First-principles data

Formula; Symmetry; Theory; Result
TaRh₃Ge₃; Pnma; PET-MAD, harmonic, on a structure that the potential relaxed and DFT didn't; "lowest optical phonon at Γ (negative if imaginary) by a learned potential 26 cm⁻¹; highest phonon at Γ without the LO shift by a learned potential 287 cm⁻¹; lowest phonon among the waves that double the cell (negative if imaginary) by a learned potential 16 cm⁻¹; most imaginary phonon (negative, or 0 if there is none) by a learned potential 0 cm⁻¹; top of the phonon spectrum by a learned potential 287 cm⁻¹; mean phonon frequency by a learned potential 161 cm⁻¹"
AgNbSiS4; Pm; PET-MAD, harmonic, on a structure that the potential relaxed and DFT didn't; "lowest optical phonon at Γ (negative if imaginary) by a learned potential -16 cm⁻¹; highest phonon at Γ without the LO shift by a learned potential 616 cm⁻¹; lowest phonon among the waves that double the cell (negative if imaginary) by a learned potential -19 cm⁻¹; most imaginary phonon (negative, or 0 if there is none) by a learned potential -19 cm⁻¹; top of the phonon spectrum by a learned potential 616 cm⁻¹"
Ca₂MgO₃; Pmn2₁; PET-MAD, harmonic, on a structure that the potential relaxed and DFT didn't; "lowest optical phonon at Γ (negative if imaginary) by a learned potential 24 cm⁻¹; highest phonon at Γ without the LO shift by a learned potential 708 cm⁻¹; lowest phonon among the waves that double the cell (negative if imaginary) by a learned potential 11 cm⁻¹; most imaginary phonon (negative, or 0 if there is none) by a learned potential 0 cm⁻¹; top of the phonon spectrum by a learned potential 708 cm⁻¹; mean phonon frequency by a learned potential 323 cm⁻¹"
Cr₂SnSe₅; Cmc2₁; PET-OMat, harmonic, on a structure that the potential relaxed and DFT didn't; "lowest optical phonon at Γ (negative if imaginary) by a learned potential 33 cm⁻¹; highest phonon at Γ without the LO shift by a learned potential 262 cm⁻¹; lowest phonon among the waves that double the cell (negative if imaginary) by a learned potential 23 cm⁻¹; most imaginary phonon (negative, or 0 if there is none) by a learned potential 0 cm⁻¹; top of the phonon spectrum by a learned potential 262 cm⁻¹; mean phonon frequency by a learned potential 147 cm⁻¹"
MgAl2TiO6; P63mc; PET-MAD, harmonic, on a structure that the potential relaxed and DFT didn't; "lowest optical phonon at Γ (negative if imaginary) by a learned potential 135 cm⁻¹; highest phonon at Γ without the LO shift by a learned potential 856 cm⁻¹; lowest phonon among the waves that double the cell (negative if imaginary) by a learned potential 83 cm⁻¹; most imaginary phonon (negative, or 0 if there is none) by a learned potential 0 cm⁻¹; top of the phonon spectrum by a learned potential 908 cm⁻¹; mean phonon frequency by a learned potential 439 cm⁻¹"
LaCu₃Sb₂; P3̄m1; a learned potential, harmonic, on a structure that the potential relaxed and DFT didn't; "lowest optical phonon at Γ (negative if imaginary) by a learned potential 55 cm⁻¹; highest phonon at Γ without the LO shift by a learned potential 190 cm⁻¹; lowest phonon among the waves that double the cell (negative if imaginary) by a learned potential -31 cm⁻¹; most imaginary phonon (negative, or 0 if there is none) by a learned potential -31 cm⁻¹; top of the phonon spectrum by a learned potential 202 cm⁻¹"
Ta₂RhZn; P4/nmm; PET-MAD, harmonic, on a structure that the potential relaxed and DFT didn't; "lowest optical phonon at Γ (negative if imaginary) by a learned potential 64 cm⁻¹; highest phonon at Γ without the LO shift by a learned potential 195 cm⁻¹; lowest phonon among the waves that double the cell (negative if imaginary) by a learned potential 29 cm⁻¹; most imaginary phonon (negative, or 0 if there is none) by a learned potential 0 cm⁻¹; top of the phonon spectrum by a learned potential 210 cm⁻¹; mean phonon frequency by a learned potential 135 cm⁻¹"
RuAl₂Si; P6₃/mmc; PET-MAD, harmonic, on a structure that the potential relaxed and DFT didn't; "lowest optical phonon at Γ (negative if imaginary) by a learned potential 116 cm⁻¹; highest phonon at Γ without the LO shift by a learned potential 377 cm⁻¹; lowest phonon among the waves that double the cell (negative if imaginary) by a learned potential 75 cm⁻¹; most imaginary phonon (negative, or 0 if there is none) by a learned potential 0 cm⁻¹; top of the phonon spectrum by a learned potential 442 cm⁻¹; mean phonon frequency by a learned potential 258 cm⁻¹"